compound; symmetry; system; method; remark; result
ScSbSe₃; P2₁/m; uniaxial strain ∥ [100]: +2%; rVV10; without LO-TO splitting; top zone-centre optical mode 246 cm-1
PbTa2O6; P4/mmm; +2.25% uniaxial strain along [001]; LDA; -; calculated band gap E_g 1.9 eV
BeMg₃SeTeS₂; Cm; uniaxial strain ∥ [010]: +1.6%; DD-r2SCANH+SOC; -; calculated direct band gap 4.154 eV
Si₃Ge₂Sn; I4̄m2; at p = 2 GPa; HSE06; -; calculated band gap E_g 0.7 eV
Sr2CuZn; Amm2; on the lattice of Sr2IrZn; HISS+SOC; -; calculated band gap E_g 0.0 eV
Mo₂Co₃Cu; P6̄m2; -; PBEsol; doubtful; "spin polarisation of the electronic states near the Fermi level -6.01 %; G_H 76.77 GPa; polycrystalline Young's modulus (Hill) 207.2 GPa; second-order elastic constant C11 322.4 GPa; second-order elastic constant C12 221.3 GPa; second-order elastic constant C13 143.2 GPa"
Ag₂HgCl₃I; P1; -; DD-r2SCANH; -; calculated direct band gap 3.611 eV
NaTaO₂; P6₃/mmc; -; MACE-MPA-0 (machine-learned potential); -; B_0 171 GPa
CsCd₄P₃; P4/mmm; -; PET-OMat-S (machine-learned potential); -; "second-order elastic constant C44 7.12 GPa; polycrystalline Poisson's ratio ν (Hill average) 0.272; polycrystalline P-wave velocity 2.985 km/s; isotropic aggregate V_S 1.671 km/s; Debye temperature from elastic constants 184.5 K"
PtPd2Cd; Cmmm; -; r2SCAN; -; "lattice parameter a 5.761 angstrom; cell length b 5.780 angstrom; cell length c 3.825 angstrom; theoretical density 13.57 g/cm^3; mean NN distance 2.796 angstrom; mean Cd–neighbor distance (12 nearest neighbors) 2.826 angstrom"
ordered BeSe₀.₂₅Te₀.₇₅; P4̄m2; at p = 2 GPa; PBEsol; without LO-TO splitting; top zone-centre optical mode 573 cm-1
BaPb₂Br₅Cl; Cm; -; PBEsol; -; B_0 20 GPa
TiPtAg; I4mm; -; HSE12s; -; volume per atom 16 Å³ per atom
BaSr3Co2Pd2N2; Fmmm; -; r2SCAN; without LO-TO splitting; top zone-centre optical mode 838 cm-1
CdPbSe₂; P4/mmm; -; PBEsol; -; E_f -0.5 eV/atom
BSe; Fmm2; -; r2SCAN+D3(BJ); without LO-TO splitting; top zone-centre optical mode 1003 cm-1